| compound | symmetry | system | theory | remark | result |
|---|---|---|---|---|---|
| Y3Sc2GaN6 | P3m1, #156 | (11-20) biaxial strain, ε = +1.6% | PBEsol | doubtful: the gap is so narrow that the bands may be inverted | hole effective mass (harmonic mean over directions) 0.655 m₀ |
| K6TaNbO16 | C2, #5 | - | PBE | doubtful | hole effective mass (harmonic mean over directions) 4.243 m₀ |
| KInSe2 | I-42d, #122 | (001) biaxial strain, ε = +2% | PBE | - | hole effective mass (harmonic mean over directions) 0.612 m₀; ΔE vs. the undeformed cell 2.889 meV/atom; average in-plane stress (tensile positive) 0.687 GPa |
| SnGeSi14 | P-42m, #111 | - | PBEsol | doubtful: the gap is so narrow that the bands may be inverted | hole effective mass (harmonic mean over directions) 0.217 m₀ |
| SnSi2O6 | C222 | - | r²SCAN | - | hole effective mass (harmonic mean over directions) 1.955 m₀ |
| Sr2TiPbO6 | Amm2, #38 | - | LDA+U | doubtful | hole effective mass (harmonic mean over directions) 1.434 m₀ |
| BaPbZr2O6 | P4/mmm, #123 | - | PBEsol | doubtful | hole effective mass (harmonic mean over directions) 1.504 m₀ |
| GaBiO4 | P3121, #152 | (0001) biaxial strain, ε = -1.5% | PBE | doubtful | hole effective mass (harmonic mean over directions) 4.837 m₀ |
| ZrSiC2 | P3m1, #156 | - | PBE | doubtful | hole effective mass (harmonic mean over directions) 0.788 m₀ |
| AgCu3O2 | R-3m, #166 | - | PBE | - | hole effective mass (harmonic mean over directions) 0.592 m₀ |
| NaCdBO3 | C2/c, #15 | - | PBEsol | - | hole effective mass (harmonic mean over directions) 1.495 m₀ |
| InS | - | 2D form, uniaxial strain of -1.5% in the sheet plane, transverse to the shortest primitive vector | TPSS | doubtful | hole effective mass (harmonic mean over directions) 4.267 m₀ |